crystal  space group  system  functional  result
Sr5Au4  P2_1/c, monoclinic  wavelength: 633, thickness: 10  PBEsol  b* color value (+ yellow, − blue) 27; chroma C* 28; fraction of incident solar radiation absorbed by a flat surface 38 %; luminous transmittance in daylight (10 nm film) 49 %; spectral width of the hyperbolic region 0.00 eV; reflectance difference between polarizations at 633 nm 4 points
Th3GeC2  P6_3/mmc, hexagonal  wavelength: 633, thickness: 10  PBEsol  b* color value (+ yellow, − blue) 6; chroma C* 7; fraction of incident solar radiation absorbed by a flat surface 45 %; luminous transmittance in daylight (10 nm film) 32 %; spectral width of the hyperbolic region 0.00 eV; reflectance difference between polarizations at 633 nm 4 points
Hf3N2S  P-6m2  wavelength: 633, thickness: 10  r2SCAN  b* color value (+ yellow, − blue) 4; chroma C* 5; fraction of incident solar radiation absorbed by a flat surface 40 %; luminous transmittance in daylight (10 nm film) 22 %; spectral width of the hyperbolic region 0.00 eV; reflectance difference between polarizations at 633 nm 25 points
TaVC2  R-3m, rhombohedral  wavelength: 633, thickness: 10  PBEsol  b* color value (+ yellow, − blue) 4; chroma C* 4; fraction of incident solar radiation absorbed by a flat surface 42 %; luminous transmittance in daylight (10 nm film) 28 %; spectral width of the hyperbolic region 0.00 eV; reflectance difference between polarizations at 633 nm 2 points
CaY2C6  C2/m, monoclinic  wavelength: 532, thickness: 10  PBEsol  b* color value (+ yellow, − blue) 73; chroma C* 73; fraction of incident solar radiation absorbed by a flat surface 32 %; luminous transmittance in daylight (10 nm film) 90 %; spectral width of the hyperbolic region 0.19 eV; reflectance difference between polarizations at 532 nm 53 points
Au2Ga2Sb  I4/mmm, tetragonal  wavelength: 633, thickness: 10  PBEsol  b* color value (+ yellow, − blue) 0.00; chroma C* 0.00; fraction of incident solar radiation absorbed by a flat surface 24 %; luminous transmittance in daylight (10 nm film) 17 %; spectral width of the hyperbolic region 0.00 eV; reflectance difference between polarizations at 633 nm 20 points
Nb4C2SCl2  R3m, rhombohedral  wavelength: 1240, thickness: 10  r2SCAN+rVV10  b* color value (+ yellow, − blue) 27; chroma C* 29; fraction of incident solar radiation absorbed by a flat surface 43 %; visible light transmittance of a 10 nm thick film 35 %; spectral width of the hyperbolic region 0.50 eV
CaTe3  Im-3m  wavelength: 633, thickness: 10  PBEsol  b* color value (+ yellow, − blue) 45; chroma C* 45; fraction of incident solar radiation absorbed by a flat surface 19 %; luminous transmittance in daylight (10 nm film) 80 %; spectral width of the hyperbolic region 0.00 eV; reflectance difference between polarizations at 633 nm 0 points
BaPd2Ge2  I4/mmm, tetragonal  wavelength: 633, thickness: 10  PBEsol  b* color value (+ yellow, − blue) 13; chroma C* 13; fraction of incident solar radiation absorbed by a flat surface 43 %; luminous transmittance in daylight (10 nm film) 39 %; spectral width of the hyperbolic region 0.00 eV; reflectance difference between polarizations at 633 nm 1 points
CsHg2  Imma, orthorhombic  wavelength: 555, thickness: 10  PBEsol  b* color value (+ yellow, − blue) -8; chroma C* 10; fraction of incident solar radiation absorbed by a flat surface 58 %; luminous transmittance in daylight (10 nm film) 43 %; spectral width of the hyperbolic region 0.00 eV; reflectance difference between polarizations at 555 nm 20 points
LuScPt2  Fm-3m, cubic  wavelength: 633, thickness: 10  PBEsol  b* color value (+ yellow, − blue) 28; chroma C* 29; fraction of incident solar radiation absorbed by a flat surface 36 %; luminous transmittance in daylight (10 nm film) 46 %; spectral width of the hyperbolic region 0.00 eV; reflectance difference between polarizations at 633 nm 0 points
Sr2CaCd2  I4/mmm, tetragonal  wavelength: 633, thickness: 10  PBEsol  b* color value (+ yellow, − blue) 5; chroma C* 12; fraction of incident solar radiation absorbed by a flat surface 34 %; luminous transmittance in daylight (10 nm film) 54 %; spectral width of the hyperbolic region 0.00 eV; reflectance difference between polarizations at 633 nm 0 points